compound & case & method & remark & interatomic distance between Nb and the 6th nearest of the germanium atoms neighboring it or its starting position [Å] & Nb–Ge stretching force constant for the 6th nearest Ge among the neighbors of Nb and of its initial site [eV/Å²] & interatomic distance between Nb and the 7th nearest of the germanium atoms neighboring it or its starting position [Å] & Nb–Ge stretching force constant for the 7th nearest Ge among the neighbors of Nb and of its initial site [eV/Å²] & interatomic distance between Nb and the 8th nearest of the germanium atoms neighboring it or its starting position [Å] & Nb–Ge stretching force constant for the 8th nearest Ge among the neighbors of Nb and of its initial site [eV/Å²] \\
\hline
α-Ge & Nb on a lattice site, neutral defect with 1 unpaired electron, Nb moves off the site, effectively an interstitial with an adjacent vacancy & HSE06 & rough, as its electronic state depends on the k-points & 2.67 & 3.4 & 2.98 & 1.6 & 2.99 & 2.0 \\